Calculated properties

rhombohedral BiMgO3 (R3) by DFT (r2SCAN) (remark: without LO-TO splitting) -> highest-frequency Γ mode without LO–TO splitting 602 cm^-1
triclinic Li3BP2O8 (P-1) by DFT (r2SCAN) -> ΔE_f -2.53 eV/atom